First-principles data

Q: What does DFT (PBEsol) give for a S atom occupying an O lattice site (S_O) in Sn2OF5 [C2/m] (1 in 4)?
A: The calculated widest DOS gap near the Fermi level EF is 2.059 eV and the calculated energy gap between occupied and unoccupied states is 2.059 eV.

Task: estimate the BEEF-vdW result for neutral interstitial Zn (Zn_i) in Sc3Pd2Zn3 [P-62m] (24-atom cell).
Answer: DOS within ~0.4 eV of EF 0.644 states/eV per atom

Task: estimate the DFT (PBEsol) result for the (100) surface of Ba2ThS6 [P42/nmc] (10.9 Å film).
Answer: electron affinity (EA) 3.41 eV

Q: What does r2SCAN meta-GGA give for MnFeCo2Ni4 [P4/mmm]?
A: The unit-cell parameter a is 3.550 angstrom and the cell parameter along the c axis is 7.063 angstrom.

Q: What does r2SCAN meta-GGA give for a Ta atom occupying a Nb lattice site (Ta_Nb) in cubic BaNbO3 (1 in 7)?
A: The DOS within ~0.4 eV of EF is 0.250 states/eV per atom.

Task: estimate the r2SCAN meta-GGA result for a K2CdSnS4(001) slab [I-42m] (13.4 Å film).
Answer: electron affinity (EA) 5.51 eV

Q: What does HSE06+D3(BJ) give for Hf3ZrSn2S4Se8 [Cm] (remark: doubtful: it includes the strain energy of another functional's geometry)?
A: The excess enthalpy over a mechanical mixture of P3m1 Hf2SnS2Se4 and P3m1 Zr2SnS2Se4 is 0.998 meV/atom.

Q: What does HSE06 hybrid DFT give for Ti4N [Cmmm]?
A: The calculated band-gap energy is 0.00 eV.

Task: estimate the HSE06 hybrid DFT result for an ordered In0.5Ga0.5Bi(110) slab [C2/m] (12.8 Å film).
Answer: calculated band-gap energy 0.00 eV

Task: estimate the r²SCAN+rVV10 result for neutral antisite Al on the Cr sublattice (Al_Cr) in CrGa2AlO6 [R3] (40-atom cell).
Answer: calculated widest DOS gap near the Fermi level EF 3.228 eV and calculated energy gap between occupied and unoccupied states 3.228 eV

Task: estimate the r2SCAN meta-GGA result for a Sr3Al2Sn2(100) slab [Immm] (11.1 Å film).
Answer: surface energy σ 0.91 J/m²

Task: estimate the r²SCAN+rVV10 result for a neutral B interstitial defect (B_i) in MnIr3 [I4/mmm] (32-atom cell).
Answer: DOS within ~0.4 eV of EF 0.799 states/eV per atom, near-EF spin polarization -1.62 %, cell spin magnetic moment 1.249 μ_B and largest local spin magnetic moment μ_spin 3.500 μ_B